Within PET-OMat-S (machine-learned potential), MgScS₂ [R3̄m, No. 166] is found to have a V/N of 17.8 Å³/atom.
Within hybrid DFT (HSE06), Sr₄Zn₃Si [Pmm2, No. 25] is found to have a N(E) within ~0.4 eV of EF of 0.578 states/eV per atom.
PtAu3 [Pmmm] was studied in DFT (r2SCAN), where its V/N equals 16.9 Å³/atom.
Within hybrid DFT (HSE06), ordered Cs₀.₂Rb₀.₈Br [I4/mmm, No. 139] is found to have an electron effective mass of 0.39 m0.
Within DFT (LDA), the (010) face of Hf₂ZrTiN₄ [C2/m, No. 12] (4.7 Å thick layer) is found to have a vacuum work function of 3.25 eV.
A Zn-for-Pt substitution (Zn_Pt) (11-fold site) in diplatinum silicide [P31m, No. 157] (1/18 substitution) was studied in PET-OMat-S (machine-learned potential), where its energy of substitution equals 0.23 eV.
Within DFT (PBEsol), the (010) surface of Ba2CN2Br2 [C2/m] (11.5 Å film) is found to have an EA of 1.53 eV.
Within r2SCAN+SOC, the (101̄0) face of La₂PdAl₆ [P3̄m1, No. 164] (10.5 Å thick layer) is found to have a vacuum work function of 3.01 eV.
Within r2SCAN+rVV10, Ga substituting for Al (site 3 of 4) in TiNi2Al5 [P2/m] (1 in 20) is found to have a N(E) within ~0.4 eV of EF of 0.551 states/eV per atom.
Within DFT (r2SCAN), a Ge-for-Sb substitution (Ge_Sb) (site 1 of 3) in In₂Al₂PSb₃ [Pm, No. 6] (1/12 substitution) is found to have a cell parameter a of 7.497 Å, a unit cell dimension b of 4.322 Å, a c-axis lattice parameter of 7.622 Å, an average distance from the dopant site to its 4 nearest neighbors of 2.558 Å and a per-atom volume change ΔV/V0 of -1.625 %.
Within DFT (PBEsol), TaNbSnO₆ [C2, No. 5] is found to have a hole conductivity effective mass (directional harmonic mean) of 0.975 m0, a highest zone-center phonon frequency of the computed cell of 890.5 1/cm and a formation energy referenced to the C2/c phases of Ta₂SnO₆ and Nb₂SnO₆ of 0.391 meV atom⁻¹.
Within rVV10, a sheet of SnS2 [R-3m] (2 layers) is found to have an EA of 5.58 eV. In experiments on SnS2 (P-3m1), the electron affinity is 4.16 eV (single crystal, 300 K, slight surface contamination, possible band bending, XPS and IPES).